DFT results

crystal & case & method & hole mass (harmonic mean over directions) [m_e] \\
\hline
BiSbGa₂Te₆ & two-dimensional (2D) nanosheet, biaxial in-plane strain ε = +3% & LDA & 0.549 \\